DFT results

rev-vdW-DF2//r2SCAN+rVV10 run on Cl-covered Cu(100) at a coverage of 7.9 Cl atoms/nm², starting from the clean surface, removal of one surface atom as CuCl(g), 1.01 nm² cell (remark: not checked against measurements; an upper bound) finished: removal energy (at the easiest site found, with any ligands taken from the surface) = 3.42 eV
r2SCAN+rVV10 run on O-covered Ru(10-10) at a coverage of 26.2 O atoms/nm², starting from the clean surface, removal of one surface atom as RuO4(g), 0.92 nm² cell (remark: not checked against measurements; a rebuilt layer, which a real surface needn't reach; an upper bound; its electronic state is in doubt; r2SCAN+rVV10's magnetism here may be an artefact) finished: removal energy (at the easiest site found, with any ligands taken from the surface) = 6.61 eV
r2SCAN+rVV10 run on 4H-SiC(0001), with one H on each top Si atom, after adsorbing 1.0 HF per nm², removal of one surface atom as SiF(g), 0.98 nm² cell (remark: not checked against measurements; a rebuilt layer, which a real surface needn't reach; an upper bound; on the hexagonally stacked one of this polytype's two terraces) finished: removal energy (at the easiest site found, with any ligands taken from the surface) = 9.69 eV
HSE06//r2SCAN+rVV10 run on HCl-treated ZnO(10-10) (wurtzite, bare before treatment, 3.0 molecules adsorbed per nm²), removal of one surface atom as H2O(g), 1.34 nm² cell (remark: not checked against measurements; an upper bound) finished: removal energy (at the easiest site found, with any ligands taken from the surface) = 2.03 eV
r2SCAN+rVV10 run on initially bare Si(111), with adatoms and rest atoms (2×2), after adsorbing 5.2 H per nm², removal of one surface atom as SiH(g), 1.53 nm² cell (remark: not checked against measurements; a rebuilt layer, which a real surface needn't reach; an upper bound) finished: removal energy (at the easiest site found, with any ligands taken from the surface) = 5.09 eV
HSE06//r2SCAN+rVV10 run on Cl-passivated Si0.5Ge0.5(100)-2×1 (1 Cl/dimer atom) at an added O coverage of 0.8 atoms nm⁻², removal of one surface atom as GeO(g), 1.23 nm² cell (remark: not checked against measurements; a rebuilt layer, which a real surface needn't reach; an upper bound; one random arrangement of the alloy) finished: removal energy (at the easiest site found, with any ligands taken from the surface) = 5.38 eV
rev-vdW-DF2//r2SCAN+rVV10 run on O/RuAl(110) with 16.0 O atoms nm⁻² adsorbed on the originally clean surface, removal of one surface atom as AlO(g), 1.00 nm² cell (remark: not checked against measurements; a rebuilt layer, which a real surface needn't reach; an upper bound; r2SCAN+rVV10's magnetism here may be an artefact) finished: removal energy (at the easiest site found, with any ligands taken from the surface) = 6.94 eV
r2SCAN+rVV10 run on H-covered Al(100) at a coverage of 0.8 H atoms/nm², starting from the clean surface, removal of one surface atom as Al(g), 1.27 nm² cell (remark: not checked against measurements; an upper bound) finished: removal energy (at the easiest site found, with any ligands taken from the surface) = 4.22 eV
rev-vdW-DF2//r2SCAN+rVV10 run on Cl-substituted rutile TiO2(110) (initially bare, 5.2 O/nm² replaced, 2 Cl per O), removal of one surface atom as TiCl4(g), 1.15 nm² cell (remark: not checked against measurements; a rebuilt layer, which a real surface needn't reach; an upper bound; sensitive to the slab's thickness) finished: removal energy (at the easiest site found, with any ligands taken from the surface) = 2.50 eV
rev-vdW-DF2//r2SCAN+rVV10 run on (0001)-oriented AlN with NH2 (θ = 0.75) and NH3 (θ = 0.25) on separate top Al atoms, after F-for-NH2 substitution at an areal density of 3.0 × 10¹⁴ cm⁻², removal of one surface atom as AlF3(g), 1.00 nm² cell (remark: not checked against measurements; an upper bound; the polar slab has an unscreened field) finished: removal energy (at the easiest site found, with any ligands taken from the surface) = 8.29 eV
r2SCAN+rVV10 run on Cl/GaAs(110) with 1.5 Cl atoms nm⁻² adsorbed on the originally clean surface, removal of one surface atom as GaCl(g), 1.35 nm² cell (remark: not checked against measurements; an upper bound) finished: removal energy (at the easiest site found, with any ligands taken from the surface) = 2.71 eV
RPBE//r2SCAN+rVV10 run on initially clean monoclinic HfO2(-111) with 1.5 O per nm² each replaced by 2 F, removal of one surface atom as HfF4(g), 1.31 nm² cell (remark: not checked against measurements; an upper bound) finished: removal energy (at the easiest site found, with any ligands taken from the surface) = 4.45 eV
r2SCAN+rVV10 run on bare diamond(100), with symmetric dimers (2×1), removal of one surface atom as C(g), 1.01 nm² cell (remark: not checked against measurements; an upper bound; its electronic state is in doubt; r2SCAN+rVV10's magnetism here may be an artefact) finished: removal energy (at the easiest site found, with any ligands taken from the surface) = 9.87 eV
HSE06//r2SCAN+rVV10 run on initially bare MgO(100), after replacing 5.7 O per nm² by 2 Br each, removal of one surface atom as MgBr2(g), 1.41 nm² cell (remark: not checked against measurements; a rebuilt layer, which a real surface needn't reach; an upper bound) finished: removal energy (at the easiest site found, with any ligands taken from the surface) = 1.68 eV
RPBE//r2SCAN+rVV10 run on F-covered Mo(100) at a coverage of 30.3 F atoms/nm², starting from the clean surface, removal of one surface atom as MoF6(g), 0.79 nm² cell (remark: not checked against measurements; a rebuilt layer, which a real surface needn't reach; an upper bound; its electronic state is in doubt; r2SCAN+rVV10's magnetism here may be an artefact) finished: removal energy (at the easiest site found, with any ligands taken from the surface) = 0.89 eV
RPBE//r2SCAN+rVV10 run on F/NiSi(010) (coverage 14.2 atoms nm⁻², clean starting surface, Pnma cell with b shortest), removal of one surface atom as SiF4(g), 1.13 nm² cell (remark: not checked against measurements; a rebuilt layer, which a real surface needn't reach; an upper bound; the starting surface has a lower form) finished: removal energy (at the easiest site found, with any ligands taken from the surface) = -0.07 eV